Simulation summary

compound, symmetry, case, method, volume V calculated within the local density approximation (LDA) [Å³ per atom], E_f (LDA) [eV atom⁻¹]
SrCu2O2, "I41/amd, #141", compare: mixture, LDA, 13.70, -1.579
ScCuSn, "P63mc, #186", compare: structure, LDA, 17.90, -0.617